DFT results

[derived from AMSET without the carriers' screening of phonons (r2SCAN's bands fitted to HSE06's, with spin-orbit coupling), and from the phonons' Boltzmann equation (r2SCAN)] orthorhombic ZnSiN2 [Pna21]: ZT_max (n-type, T = 900 K, κph scaled from 300 K) = 0.0199
[derived from AMSET without the carriers' screening of phonons (r2SCAN's bands fitted to HSE06's, with spin-orbit coupling), and from the phonons' Boltzmann equation (r2SCAN+rVV10)] Bi2O6Sr [P-31m]: ZT_max (n-type, T = 900 K, κph scaled from 300 K) = 0.085
[derived from AMSET without the carriers' screening of phonons (r2SCAN's bands fitted to HSE06's, with spin-orbit coupling), and from the phonons' Boltzmann equation (r2SCAN+rVV10)] CsIn5S8 [C2/m]: ZT_max (n-type, T = 900 K, κph scaled from 300 K) = 0.53
[derived from AMSET without the carriers' screening of phonons (r2SCAN's bands fitted to HSE06's, with spin-orbit coupling), and from the phonons' Boltzmann equation (r2SCAN)] Al2CaO7Sb2 [R32]: ZT_max (n-type, T = 900 K, κph scaled from 300 K) = 0.2348